Calculations on Cr<sub>4</sub>ZnSiC<sub>2</sub> in #187 (-1.6% (0001) biaxial strain) with GGA-PBE yield a DOS within ~0.2 eV of E<sub>F</sub> of 0.703 states/eV per atom.

With LDA, we obtain for TbCdAs in #187 (remark: doubtful) a DOS within ~0.2 eV of E<sub>F</sub> of 1.958 states/eV per atom.

Calculations on a freestanding sheet of Sc<sub>4</sub>COCl<sub>4</sub> (strained +3% along both in-plane axes) with GGA-PBE yield a DOS within ~0.2 eV of E<sub>F</sub> of 0.339 states/eV per atom.

With GGA-PBE, we obtain for NiW in #166 (fixed NiFe cell) a DOS within ~0.2 eV of E<sub>F</sub> of 0.897 states/eV per atom, an average Fermi velocity of 5.141 10⁵ m/s and a highest spin magnetic moment among all atomic sites of 0.000 Bohr magnetons.

Calculations on TiW in #123 with GGA-PBE yield a DOS within ~0.2 eV of E<sub>F</sub> of 1.170 states/eV per atom, an average Fermi velocity of 3.939 10⁵ m/s, a spin polarisation in the vicinity of the Fermi level of 0.63 % and a highest spin magnetic moment among all atomic sites of 0.276 Bohr magnetons.

Calculations on TiMoAl<sub>6</sub> in #123 (-3.6% (001) biaxial strain) with r²SCAN yield a DOS within ~0.2 eV of E<sub>F</sub> of 0.232 states/eV per atom.

Calculations on LiLaMgAs2 in Pmmm (at 5 GPa) with optB86b-vdW (remark: doubtful) yield a DOS within ~0.2 eV of E<sub>F</sub> of 0.333 states/eV per atom.

With GGA-PBEsol, we obtain for MnZn in #221 a DOS within ~0.2 eV of E<sub>F</sub> of 0.514 states/eV per atom, an average Fermi velocity of 2.812 10⁵ m/s and a highest spin magnetic moment among all atomic sites of 2.787 Bohr magnetons. When Mn0.50Zn0.50 (alloy, β1, CsCl type, Pm-3m) is measured, the ordered moment is 3.4 μB (for Mn, canted, total Mn moment, neutron diffraction).

With GGA-PBEsol, we obtain for Ta<sub>3</sub>Ru<sub>2</sub> in #123 (at 4.5 GPa) a DOS within ~0.2 eV of E<sub>F</sub> of 0.945 states/eV per atom.

Calculations on a freestanding sheet of SnTiSe<sub>4</sub> (fixed SnGeSe<sub>4</sub> cell) with LDA yield a DOS within ~0.2 eV of E<sub>F</sub> of 0.267 states/eV per atom.

With vdW-DF-C09, we obtain for rutile chromium dioxide in #136 a DOS within ~0.2 eV of E<sub>F</sub> of 0.249 states/eV per atom, a spin polarisation in the vicinity of the Fermi level of 100 % and a highest spin magnetic moment among all atomic sites of 2.006 Bohr magnetons.

Calculations on HfMo<sub>3</sub>N<sub>4</sub> in #164 (biaxially strained by -4.5% in the (0001) plane, cell otherwise fixed) with r²SCAN yield a DOS within ~0.2 eV of E<sub>F</sub> of 0.313 states/eV per atom, a total energy per atom referenced to zero strain of 106.5 meV atom⁻¹ and a direction-averaged in-plane stress σ<sub>ip</sub> (positive for tension) of -40.78 GPa.

With GGA-PBEsol, we obtain for ZrTiPd2Si4 in Pm (-2% biaxial strain in the (100) plane) a DOS within ~0.2 eV of E<sub>F</sub> of 0.316 states/eV per atom, a total energy per atom referenced to zero strain of 7.271 meV atom⁻¹ and a direction-averaged in-plane stress σ<sub>ip</sub> (positive for tension) of -3.678 GPa.

Calculations on NiCdSn<sub>8</sub> in #21 with LDA (VWN) yield a DOS within ~0.2 eV of E<sub>F</sub> of 0.479 states/eV per atom.

Calculations on Ca3Sr in Pm-3m with SCAN (remark: doubtful) yield a DOS within ~0.2 eV of E<sub>F</sub> of 1.273 states/eV per atom and an average Fermi velocity of 3.697 10⁵ m/s.

Calculations on InGaNSb in #156 (+1% (0001) biaxial strain) with r²SCAN yield a DOS within ~0.2 eV of E<sub>F</sub> of 0.181 states/eV per atom.